Simulation summary

## amorphous InGaZnO4, Zn atom (bonded to 4 O; 2.91 Å from the defect) at an O vacancy (charge +2; the missing O was bonded to 1 In, 1 Ga and 1 Zn; nearest metals In at 2.1 Å, Zn at 2.2 Å, Ga at 2.4 Å, Zn at 2.9 Å and Zn at 3.0 Å)
r2SCAN results
remark: not checked against measurements; a learned potential made the glass; without the cell's charged background, about 0.2 eV higher per unit of positive charge; with the core hole its sign may differ
Zn 1s XPS binding energy shift (initial-state approximation) referenced to the mean of all Zn sites in the defect-free film: -0.35 eV
initial-state Zn 1s core-level binding energy shift relative to the same atom in the defect-free structure: 0.13 eV

## amorphous indium zinc oxide with an atomic In:Zn ratio of 1:5, Zn atom (bonded to 4 O; 3.71 Å from the defect) at an O vacancy (charge 0; the missing O was bonded to 4 Zn; nearest metals Zn at 1.4 Å, Zn at 1.7 Å, Zn at 2.1 Å, Zn at 2.5 Å and Zn at 3.6 Å)
r2SCAN results
remark: not checked against measurements; a learned potential made the glass; with the core hole its sign may differ
Zn 1s XPS binding energy shift (initial-state approximation) referenced to the mean of all Zn sites in the defect-free film: 0.29 eV
initial-state Zn 1s core-level binding energy shift relative to the same atom in the defect-free structure: 0.22 eV

## amorphous indium gallium zinc oxide with an atomic ratio of In:Ga:Zn = 1:2:1, Zn atom (bonded to 4 O; 3.78 Å from the defect) at an O vacancy holding one H (charge -1; as H on metal; the missing O was bonded to 1 In, 2 Ga and 1 Zn; nearest metals Ga at 1.6 Å, In at 1.8 Å, Ga at 2.1 Å, Zn at 2.6 Å and Zn at 3.6 Å)
r2SCAN results
remark: not checked against measurements; a learned potential made the glass; metals trap two of the electrons, and in HSE06 such forms are almost never as stable as charge +1; without the cell's charged background, about 0.2 eV higher per unit of positive charge; with the core hole its sign may differ
Zn 1s XPS binding energy shift (initial-state approximation) referenced to the mean of all Zn sites in the defect-free film: 0.26 eV
initial-state Zn 1s core-level binding energy shift relative to the same atom in the defect-free structure: -0.06 eV

## amorphous indium zinc oxide with an atomic In:Zn ratio of 1:3, Zn atom (bonded to 4 O; 3.44 Å from the defect) at an O vacancy holding one H (charge -1; as H on metal; the missing O was bonded to 2 In and 2 Zn; nearest metals Zn at 1.8 Å, In at 2.0 Å, In at 2.3 Å, Zn at 2.4 Å and Zn at 3.3 Å)
r2SCAN results
remark: not checked against measurements; a learned potential made the glass; it may ionize in a larger cell; metals trap two of the electrons, and in HSE06 such forms are almost never as stable as charge +1; without the cell's charged background, about 0.2 eV higher per unit of positive charge; with the core hole its sign may differ
Zn 1s XPS binding energy shift (initial-state approximation) referenced to the mean of all Zn sites in the defect-free film: 0.25 eV
initial-state Zn 1s core-level binding energy shift relative to the same atom in the defect-free structure: -0.44 eV

## amorphous indium gallium zinc oxide with an atomic ratio of In:Ga:Zn = 1:3:2, Zn atom (neighbours O at 1.90, 1.90 and 1.96 Å; nearest metal Zn at 2.74 Å; 2.41 Å from the defect) at an O vacancy (charge +2; the missing O was bonded to 1 In, 1 Ga and 1 Zn; nearest metals Zn at 2.4 Å, In at 2.9 Å, Ga at 3.2 Å, Ga at 3.3 Å and Ga at 3.4 Å)
r2SCAN results
remark: not checked against measurements; a learned potential made the glass; without the cell's charged background, about 0.2 eV higher per unit of positive charge; with the core hole its sign may differ
Zn 1s XPS binding energy shift (initial-state approximation) referenced to the mean of all Zn sites in the defect-free film: 1.13 eV
initial-state Zn 1s core-level binding energy shift relative to the same atom in the defect-free structure: 1.17 eV

## amorphous indium gallium zinc oxide with an atomic ratio of In:Ga:Zn = 1:1:4, Zn atom (bonded to 4 O; 3.90 Å from the defect) at an O vacancy holding two H (charge 0; as two H on metals; the missing O was bonded to 2 Ga and 1 Zn; nearest metals Zn at 1.9 Å, Ga at 1.9 Å, Ga at 2.1 Å, Ga at 3.0 Å and Ga at 3.1 Å)
r2SCAN results
remark: not checked against measurements; a learned potential made the glass; includes a lasting rearrangement of the glass; with the core hole its sign may differ
Zn 1s XPS binding energy shift (initial-state approximation) referenced to the mean of all Zn sites in the defect-free film: 0.17 eV
initial-state Zn 1s core-level binding energy shift relative to the same atom in the defect-free structure: 0.13 eV

## amorphous indium gallium zinc oxide with an atomic ratio of In:Ga:Zn = 1:3:6, Zn atom (neighbours O at 1.92, 1.98, 2.15, 2.22 and 2.30 Å; nearest metal Ga at 2.80 Å; 3.67 Å from the defect) at interstitial H (charge +1; as a hydroxyl; nearest metals Zn at 2.4 Å, Ga at 2.4 Å, Ga at 2.5 Å, Ga at 2.5 Å and Zn at 2.6 Å)
r2SCAN results
remark: not checked against measurements; a learned potential made the glass; includes a lasting rearrangement of the glass; without the cell's charged background, about 0.2 eV higher per unit of positive charge; with the core hole its sign may differ
Zn 1s XPS binding energy shift (initial-state approximation) referenced to the mean of all Zn sites in the defect-free film: -0.32 eV
initial-state Zn 1s core-level binding energy shift relative to the same atom in the defect-free structure: 0.26 eV

## amorphous In-Ga-Zn oxide (In:Ga:Zn = 5:1:3), Zn atom (neighbours O at 1.82, 1.84 and 1.99 Å; nearest metal Ga at 2.78 Å; 2.66 Å from the defect) at an O vacancy (charge +2; the missing O was bonded to 1 Ga and 2 Zn; nearest metals Zn at 2.4 Å, Ga at 2.5 Å, Zn at 2.7 Å, Zn at 3.0 Å and Zn at 3.4 Å)
r2SCAN results
remark: not checked against measurements; a learned potential made the glass; includes a lasting rearrangement of the glass; without the cell's charged background, about 0.2 eV higher per unit of positive charge; with the core hole its sign may differ
Zn 1s XPS binding energy shift (initial-state approximation) referenced to the mean of all Zn sites in the defect-free film: 0.97 eV
initial-state Zn 1s core-level binding energy shift relative to the same atom in the defect-free structure: 1.11 eV

## amorphous indium gallium zinc oxide with an atomic ratio of In:Ga:Zn = 1:1:2, Zn atom (bonded to 4 O; 1.97 Å from the defect) at an O vacancy (charge +2; the missing O was bonded to 2 In and 2 Zn; nearest metals Zn at 2.0 Å, In at 2.4 Å, In at 2.4 Å, Zn at 3.0 Å and Ga at 3.4 Å)
r2SCAN results
remark: not checked against measurements; a learned potential made the glass; includes a lasting rearrangement of the glass; without the cell's charged background, about 0.2 eV higher per unit of positive charge; with the core hole its sign may differ
Zn 1s XPS binding energy shift (initial-state approximation) referenced to the mean of all Zn sites in the defect-free film: -0.01 eV
initial-state Zn 1s core-level binding energy shift relative to the same atom in the defect-free structure: -0.06 eV

## amorphous In-Ga-Zn oxide (In:Ga:Zn = 2:1:2), Zn atom (neighbours O at 1.91, 2.04 and 2.04 Å; H at 1.71 Å; nearest metal Zn at 2.78 Å; 1.71 Å from the defect) at an O vacancy holding two H (charge +2; as one H on metal and a hydroxyl; the missing O was bonded to 1 In, 1 Ga and 2 Zn; nearest metals Zn at 1.8 Å, Zn at 2.0 Å, Ga at 2.2 Å, In at 2.9 Å and Zn at 3.3 Å)
r2SCAN results
remark: not checked against measurements; a learned potential made the glass; without the cell's charged background, about 0.2 eV higher per unit of positive charge; with the core hole its sign may differ
Zn 1s XPS binding energy shift (initial-state approximation) referenced to the mean of all Zn sites in the defect-free film: 0.79 eV
initial-state Zn 1s core-level binding energy shift relative to the same atom in the defect-free structure: 0.60 eV

## amorphous indium zinc oxide with an atomic In:Zn ratio of 1:1, Zn atom (bonded to 4 O; 3.98 Å from the defect) at an O vacancy (charge 0; the missing O was bonded to 2 In and 2 Zn; nearest metals Zn at 1.6 Å, In at 2.0 Å, Zn at 2.1 Å, In at 2.3 Å and Zn at 3.4 Å)
r2SCAN results
remark: not checked against measurements; a learned potential made the glass; it may ionize in a larger cell; with the core hole its sign may differ
Zn 1s XPS binding energy shift (initial-state approximation) referenced to the mean of all Zn sites in the defect-free film: 0.13 eV
initial-state Zn 1s core-level binding energy shift relative to the same atom in the defect-free structure: 0.02 eV

## amorphous indium gallium zinc oxide with an atomic ratio of In:Ga:Zn = 5:1:6, Zn atom (bonded to 4 O; 2.89 Å from the defect) at an O vacancy (charge +2; the missing O was bonded to 1 In and 3 Zn; nearest metals Zn at 1.8 Å, Zn at 2.4 Å, Zn at 2.5 Å, Zn at 2.9 Å and In at 3.2 Å)
r2SCAN results
remark: not checked against measurements; a learned potential made the glass; without the cell's charged background, about 0.2 eV higher per unit of positive charge; with the core hole its sign may differ
Zn 1s XPS binding energy shift (initial-state approximation) referenced to the mean of all Zn sites in the defect-free film: 0.19 eV
initial-state Zn 1s core-level binding energy shift relative to the same atom in the defect-free structure: 0.19 eV